Simulation summary

Crystal & System & Theory & Remark & Result \\
\hline
α-cristobalite SiO2(101) with 4.9 single silanols per nm² & C atom (in C2H6O2Sb; bonded to 3 H and C) of the adsorbed product of the step O-Sb(OEt)2* + H2O → O-Sb(OH)(OEt)* + EtOH (earlier: Sb(OEt)3 binds at O-H and loses OEt as EtOH), coverage 0.61 per nm² & PBEsol ΔSCF on r²SCAN+rVV10 geometries & its lab check passed, but had no case like this; the product may have lower forms; less sure, as electrons probably drifted into a level that the hole pulls down & binding energy E$_b$ of the carbon 1s level with respect to the vacuum level of the surface without adsorbates (calibrated to one measured line) 290.60 eV \\
ruthenium (0001) bearing a complete H adlayer in the fcc positions & C atom (in a molecule with no bond to the surface; bonded to 2 H, N and C; one of 2 alike) of intact adsorbed SiMe3(NEt2), coverage 0.99 per nm² & RPBE ΔSCF on r²SCAN+rVV10 geometries & its lab check passed, but had no case like this; at best metastable, as a reacted form is lower & BE(C 1s) relative to the Fermi edge with single-line experimental calibration 284.85 eV \\
amorphous Al$_2$O$_3$ with 7.2 OH groups/nm² & C atom (in C16H41N4Ta; bonded to 3 H and C; one of 9 alike) of reacted Ta(NtBu)(NEt2)3 (turned into C16H41N4Ta (with H2 from the slab, on O)), coverage 0.45 per nm² & PBEsol ΔSCF on r²SCAN+rVV10 geometries & its lab check passed, but had no case like this; one small patch, and a learned potential made the glass; the surface is metastable, as it has a lower form; other products may be lower & binding energy E$_b$ of the carbon 1s level with respect to the vacuum level of the surface without adsorbates (calibrated to one measured line) 289.76 eV \\
HfO$_2$($\bar{1}$11) (monoclinic, hydroxylated, 2.3 terminal OH nm⁻² + 2.3 bridging OH nm⁻²) & C atom (bonded to H, 2 C and Ru; one of 5 alike) of intact adsorbed RuCpEt(CO)2, coverage 0.76 per nm² & r²SCAN ΔSCF on r²SCAN+rVV10 geometries & its lab check passed, but had no case like this & binding energy E$_b$ of the carbon 1s level with respect to the vacuum level of the surface without adsorbates (calibrated to one measured line) 290.47 eV \\
OH/H-terminated Si$_{0.5}$Ge$_{0.5}$(100) (OH on Si and H on Ge of each dimer, alternating sides along the row) & C atom (in C11H24N3Zr; bonded to 3 H and N; one of 6 alike) of reacted ZrCp(NMe2)3 (turned into C11H24N3Zr (with H from the slab, on O)), coverage 0.82 per nm² & HSE06 ΔSCF on r²SCAN+rVV10 geometries & its lab check passed, but had no case like this; one random arrangement of the alloy; other products may be lower & binding energy E$_b$ of the carbon 1s level with respect to the vacuum level of the surface without adsorbates (calibrated to one measured line) 290.16 eV \\
bare Cu(100) & C atom (bonded to 3 H and C; one of 2 alike) of intact adsorbed iPrOH, coverage 0.99 per nm² & PBEsol ΔSCF on r²SCAN+rVV10 geometries & the hole is probably overscreened in this small cell & BE(C 1s) relative to the Fermi edge with single-line experimental calibration 285.53 eV \\
monoclinic ZrO$_2$($\bar{1}$11) hydroxylated to 4.5 bridged OH groups/nm² & C atom (bonded to 2 H, C and Si) of intact adsorbed Si(nPr)(OMe)3, coverage 0.75 per nm² & HSE06 ΔSCF on r²SCAN+rVV10 geometries & its lab check passed, but had no case like this; a bond of the surface opens & binding energy E$_b$ of the carbon 1s level with respect to the vacuum level of the surface without adsorbates (calibrated to one measured line) 289.26 eV \\
clean C54-TiSi$_2$(001) & C atom (bonded to 3 H and B) of intact adsorbed BMe3, coverage 0.64 per nm² & RPBE ΔSCF on r²SCAN+rVV10 geometries & its lab check passed, but had no case like this; the thin slab distorts; the surface is metastable, as it has a lower form; a bond of the surface opens & BE(C 1s) relative to the Fermi edge with single-line experimental calibration 284.06 eV \\
bare W(110) surface & C atom (bonded to 3 H and C) of intact adsorbed butanal, coverage 0.88 per nm² & RPBE ΔSCF on r²SCAN+rVV10 geometries & its lab check passed, but had no case like this; the hole is probably overscreened in this small cell & BE(C 1s) relative to the Fermi edge with single-line experimental calibration 285.13 eV \\
clean β-Si$_3$N$_4$(0001) slab & C atom (in CH3; bonded to 3 H, and to Si of the surface) of reacted SiMe3(NHSiMe3) (split into C5H16NSi2 (on N and Si) and CH3 (on Si)), coverage 0.67 per nm² & HSE06 ΔSCF on r²SCAN+rVV10 geometries & its lab check passed, but had no case like this; the surface is metastable, as it has a lower form; other products may be lower & binding energy E$_b$ of the carbon 1s level with respect to the vacuum level of the surface without adsorbates (calibrated to one measured line) 289.03 eV \\
bare anatase-phase TiO$_2$ (101) substrate & C atom (bonded to 3 H and Al; C-Al 1.97 Å) of intact adsorbed AlMe2Cl, coverage 0.86 per nm² & r²SCAN ΔSCF on r²SCAN+rVV10 geometries & its lab check passed, but had no case like this & binding energy E$_b$ of the carbon 1s level with respect to the vacuum level of the surface without adsorbates (calibrated to one measured line) 288.31 eV \\